Calculated properties

Task: estimate the rev-vdW-DF2 result for the bond-breaking step MoOCl4* → MoOCl3* + Cl* on aluminum-precovered molybdenum (321), 5.4 Al nm⁻² (slab cell with a surface area of 1.11 nm²).
Answer: transition-state Mo–Cl bond length for the bond being broken 3.02 Å, absolute value of the transition-state imaginary frequency, frozen slab 64 cm-1, net adsorbate charge at the transition state from Bader analysis -2.92 e and ZPE difference between transition state and initial state -0.01 eV